First-principles data

wz-Al0.83Sc0.17N with a cation-site Ga concentration of 16.7% (zero external stress, random alloy modelled by one Al32Sc8Ga8N48 SQS, no domain walls) was studied in r²SCAN (remark: not checked against measurements), where its elastic constant C11 equals 343 GPa, its elastic constant C12 equals 142 GPa, its elastic constant C13 equals 120 GPa, its elastic constant C33 equals 299 GPa and its elastic constant C44 equals 104 GPa.
Within r2SCAN+rVV10, the reaction O-H* + HfCl4 → O-HfCl3* + HCl on amorphous InGaZnO4 with 6.9×10¹⁴ OH/cm² (cell footprint 1.16 nm²) (remark: one patch of a glass that a learned potential made; the slab has a lower form) is found to have a Bader charge of the reacting O atom at the transition state of -1.28 e, a Bader charge of the reacting H atom at the transition state of 0.57 e, a Bader charge of the reacting Hf atom at the transition state of 2.56 e and a Bader charge of the reacting Cl atom at the transition state of -0.69 e.
Within ωB97M-V//r2SCAN+rVV10 with a CCSD(T) cluster correction, the etch step (*O)3Si(OH) + HF(g) → (*O)2SiF(OH) + *OH (HF breaking the Si-O back bond, with a neighbouring group of the surface as the proton's relay) on hydroxylated α-cristobalite SiO2(101) surface with a single-silanol density of 4.9 OH/nm² (simulation cell with a 1.63 nm² cross-section parallel to the surface) (remark: not checked against measurements) is found to have an adsorption energy before reaction (negative if bound) of -0.62 eV and a reaction energy (from the separated reactants to the product) of 0.25 eV.
Within transition-state theory on r2SCAN+rVV10, MoO2Cl2 adsorbed on OH-covered wurtzite CoO(0001) (5.7 bridging OH/nm²) as a model for the native oxide on Co (cell footprint 1.40 nm²) (remark: not checked against measurements; includes a rearrangement of the surface) is found to have a Arrhenius activation energy of molecular desorption (250 °C) of 2.98 eV, a log10 of the prefactor of molecular desorption in s⁻¹ (250 °C) of 17.6, a log10 of the rate constant of molecular desorption in s⁻¹ (150 °C) of -17.9, a log10 of the rate constant of molecular desorption in s⁻¹ (250 °C) of -11.1, a log10 of the rate constant of molecular desorption in s⁻¹ (350 °C) of -6.5 and a log10 of the rate constant of molecular desorption in s⁻¹ (450 °C) of -3.2.
Within transition-state theory on rev-vdW-DF2//r2SCAN+rVV10, the ligand transfer F* + HCl → Cl* + HF, which hands Cl to the added Hf atom (originally bonded to 6 F) on HfF4(100) with a single HfF4 unit added (simulation cell with a 1.52 nm² cross-section parallel to the surface) (remark: r2SCAN+rVV10 missed its lab check on barriers; the products lie above the transition state) is found to have a log10 of the rate of crossing the barrier in s⁻¹ (from the gas at 1 Torr, per free site, 150 °C) of 3.0, a log10 of the rate of crossing the barrier in s⁻¹ (from the gas at 1 Torr, per free site, 250 °C) of 2.8, a log10 of the rate of crossing the barrier in s⁻¹ (from the gas at 1 Torr, per free site, 350 °C) of 2.7, a log10 of the rate constant of crossing the barrier in s⁻¹ (from the adsorbed state, 150 °C) of 8.4, a log10 of the rate constant of crossing the barrier in s⁻¹ (from the adsorbed state, 250 °C) of 9.3 and a log10 of the rate constant of crossing the barrier in s⁻¹ (from the adsorbed state, 350 °C) of 9.9.
Within HSE06-D3(BJ)//r2SCAN+rVV10, the reaction GeH2(g) → GeH2* (addition to dangling bonds; the Ge atom bridges the two sites) at the two atoms of one dimer (bare Ge and bare Ge) on bare Ge(001)-2×1 surface (cell cross-section 2.56 nm² parallel to the surface) (remark: not checked against measurements) is found to have a reaction energy (from the separated reactants to the product) of -2.51 eV.
The reaction Mo(CO)6 → Mo(CO)5* + CO at a full inhibitor layer of CF3COOH (bound by CF3COOH + OH* → C2O2F3* + H2O; 3.6 per nm²), less one molecule per cell, on amorphous Al2O3 with 7.2×10¹⁴ OH/cm² (1.11 nm² supercell, gas pressure 10 Pa) was studied in transition-state theory on r2SCAN+rVV10 (remark: not checked against measurements; one patch of a glass that a learned potential made; the slab has a lower form; with estimated vibrations), where its log10 of the prefactor of the reaction from the adsorbed state in s⁻¹ (250 °C) equals 13.1 and its log10 of the rate constant of the reaction from the adsorbed state in s⁻¹ (250 °C) equals -3.8.
a hexagonal wurtzite Al0.67Sc0.33N(0001) slab between the Ti-terminated (111) surfaces of two TiN electrodes shorted together (8 cation planes thick, ordered alloy with zigzag chains of the rarer cation, rock-salt TiN strained to fit the film, abrupt single-domain model, with 1/3 N removed for each outermost cation at its top interface, polarized away from the top interface) was studied in r2SCAN+rVV10 (remark: the same calculation in HSE06 missed its lab check; the electrode is strained by up to 5.6%), where its electron barrier (interface that the polarization points away from) equals 0.43 eV, its electron barrier (interface that the polarization points toward) equals 1.81 eV, its hole barrier (interface that the polarization points away from) equals 2.96 eV and its hole barrier (interface that the polarization points toward) equals 1.58 eV.
The (As(Si)–V(C)) defect complex in 4H-silicon carbide (hk pair with h on the Si sublattice and k on the C sublattice, net magnetic moment 0 μB when the charge is +3 and 1 μB when it is +2) was studied in r²SCAN (remark: the pair isn't bound at some charges), where its mass-weighted displacement ΔQ between the charge states (+3/+2) equals 1.78 amu^½ Å and its largest displacement of an atom between the charge states (+3/+2) equals 0.19 Å.
Within rev-vdW-DF2//r2SCAN+rVV10, an inhibitor layer of acetylacetone (enol) (bound by Hacac + H* → C5H7O2* + H2) on H-capped silicon (100)-(2×1) surface, one H on each atom of the dimers (cell footprint 1.18 nm²) (remark: r2SCAN+rVV10 missed its lab check on layers' densities and losses; this layer may not form) is found to have a saturation coverage (until sites run out or further molecules gain over 0.5 eV less than the first) of 3.4 molecules per nm².
Within r2SCAN on r2SCAN+rVV10 geometries, a surface O atom (bonded to H and Ga; accepting an H bond from O; level with the surface's top heavy atom; one of 9 alike) of GaN(0001) with 75% OH and 25% H2O on the top-layer Ga sites (remark: the slab has an unscreened polarization field; the surface is metastable, as it has a lower form) is found to have a Bader charge of O (ground state) of -1.28 e, a Bader charge of O (with the core hole, counting its charge) of -0.81 e and a range of the initial-state O 1s shifts over the like atoms (highest less lowest) of 0.33 eV.
An In atom (bonded to 6 O at 2.11 to 2.21 Å) in amorphous In-Ga oxide (In:Ga = 3:1) (defect-free, quenched sample 2) was studied in LAK on r2SCAN geometries (remark: such values missed their lab check, which had only other elements; a learned potential made the glass), where its quadrupole coupling C_Q of ¹¹⁵In equals 74 MHz.